Be4CdTe5 (I-4m2, no. 119); DFT-PBEsol; elastic constant C13 40.70 GPa; elastic constant C33 91.54 GPa; elastic constant C44 37.60 GPa; Poisson's ratio (Hill average) 0.262; longitudinal speed of sound in a polycrystal 4.256 km/s; transverse speed of sound in a polycrystal 2.416 km/s